Computed values

compound, system, theory, remark, result
acid dissociation [Fe(C₆H₅O₂)(H₂O)₄]⁺ ⇌ [Fe(C₆H₄O₂)(H₂O)₄] + H⁺ in water, "ligand, in any protonation state: catecholate", PBE0-D3(BJ)/SMD//B3LYP-D4 with 12 explicit outer waters, the same calculation in ωB97M-V/SMD missed its lab check; the method's mean absolute error on like measurements is 2.2 log units, acid dissociation exponent at 25 °C 4.1
glassy Y₂Si₂O₇, "reaction Si-O + HF → Si-F + H-O of one molecule with one Si-O bond, at one 1.57 Å bond between the attacked Si (bonded to 4 O) and the leaving O (bonded to 1 Si and 2 Y, at 125° and 140° to the bond), selected for its low transition state", r2SCAN on r2SCAN+rVV10 geometries, "barely checked against measurements; a learned potential made the glass; other bonds change too; probably about 0.2 eV too low, to judge by coupled cluster on molecules; the search is unsure in glasses with a metal; the highest of 2 saddles; includes the molecule's move from another atom, where it may react more easily; the attacked bond doesn't fully break", E_act with respect to the molecule's most favorable state next to the bond 0.23 eV
monoclinic (P21/c) Hf0.5Zr0.5O2 with Gd on 12.5% of the cation sites and compensating vacancies on 3.12% of the O sites, "clamped to the polar phase's (001) plane at -2% biaxial strain, in its own lowest orientation, one quasi-random Hf14Zr14Gd4O62 cell", DFT-LDA, not checked against measurements, relative energy with respect to the ferroelectric Pca2_1 film 5.8 meV per formula unit
Ir(acac)(CO)₂* → Ir(CO)₂* + acac* step on Ir(111) with 6.2 CH₃ per 100 Å² preadsorbed, "1.61 nm² cell, acac: acetylacetonate", harmonic transition-state theory on RPBE//rev-vdW-DF2, "DFT didn't follow the whole path; may be too fast, as any rise to the separated fragments isn't counted", "log10 γ (reaction probability per gas-phase collision with the surface, no blocking by the layer, 300 °C) -42.7"
the reaction CHCHCHCHCHCO* → CHCHCHCHCH* + CO* on Rh(100), -, harmonic transition-state theory on r2SCAN+rVV10//rev-vdW-DF2, the same calculation in rev-vdW-DF2 missed its lab check on barriers, "log10(k_1/s⁻¹), forward step, T = 200 °C 5.1; log10(k_1/s⁻¹), forward step, T = 300 °C 6.6; log10(k_1/s⁻¹), forward step, T = 400 °C 7.7; log10 of the reverse rate constant in s⁻¹ at 300 °C, per site at unit coverages 1.1"
gaseous VCl3(SMe), name: trichloro(methanethiolato)vanadium, G0W0@ωB97X-D3(BJ)//ωB97X-D3(BJ), not checked against measurements, "electron binding energy of occupied level 1, numbered downward from the highest with degenerate levels taken together 9.5 eV; electron binding energy of occupied level 2, numbered downward from the highest with degenerate levels taken together 10.0 eV; electron binding energy of occupied level 3, numbered downward from the highest with degenerate levels taken together 10.2 eV; electron binding energy of occupied level 4, numbered downward from the highest with degenerate levels taken together 11.3 eV; electron binding energy of occupied level 5, numbered downward from the highest with degenerate levels taken together 11.5 eV; electron binding energy of occupied level 6, numbered downward from the highest with degenerate levels taken together 12.0 eV"
the reaction Cu(hfac)(vtms)* → Cu(CF3C(O)CC(CF3)O)(vtms)* + H* on Al-terminated θ-CuAl2(001) precovered with 5.5 C2H5 per nm², "1.83 nm² cell, hfac: hexafluoroacetylacetonate, vtms: vinyltrimethylsilane, SiC5H12", harmonic transition-state theory on r2SCAN+rVV10//rev-vdW-DF2, "the same calculation in rev-vdW-DF2 missed its lab check on clean surfaces' barriers; the surface itself rearranges; it may split as it lands; the layer rearranges into a higher form than its reference, and a lower one may exist; may be too fast, as any rise to the separated fragments isn't counted", "log10(k_1/s⁻¹), forward step, T = 200 °C -16.6; log10(k_1/s⁻¹), forward step, T = 300 °C -11.8; log10(k_1/s⁻¹), forward step, T = 400 °C -8.4"
bixbyite In₂O₃, "aluminum–zinc defect pair (Al_In–Zn_In), charge 0, spin 1/2, on the In site with 6 O at a mean 2.18 Å and the In site with 6 O at a mean 2.19 Å, about C1 symmetry, nucleus: O with 1 Al at 1.91 Å and 2 In at 2.21 to 2.23 Å, 2.61 Å from the atom with the most spin", r2SCAN on HSE06 geometries, "a lower, rearranged state exists; in a test radical the isotropic part was over 25% off the all-electron value", "a_iso(¹⁷O) -23.0 MHz; axial component of the ¹⁷O hyperfine tensor, (A∥ − A_iso)/2 -21.7 MHz"